Computed values

α-quartz SiO2 (P3221), C on O's site, net spin 1 μB at charge +1 and 2 μB at charge 0, in a metastable form at charge 0; DD-r²SCAN (remark: one charge is never the lowest (negative U); one vibration describes it poorly; such values missed their lab check); Huang–Rhys factor in charge state +1, starting from the geometry of charge state 0: 95; effective phonon energy ħΩ in charge state +1, along the +1/0 configuration coordinate: 24 meV; Huang–Rhys factor in charge state 0, starting from the geometry of charge state +1: 190; effective phonon energy ħΩ in charge state 0, along the +1/0 configuration coordinate: 15 meV; emission linewidth at 0 K for hole capture by the 0 charge state: 0.52 eV
monoclinic HfO2, C-H pair (C_O–H_i), O site with 3 Hf ligands, mean bond length 2.08 Å, net spin moment 0 μB when the charge is +1 and 1 μB when it is 0; HISS (remark: it has rearranged away from the named sites; a lower electronic state was found; one charge is never the lowest (negative U); one vibration describes it poorly; such values missed their lab check); Huang–Rhys factor in charge state +1, starting from the geometry of charge state 0: 33; effective phonon energy ħΩ in charge state +1, along the +1/0 configuration coordinate: 75 meV; effective phonon energy ħΩ in charge state 0, along the +1/0 configuration coordinate: 51 meV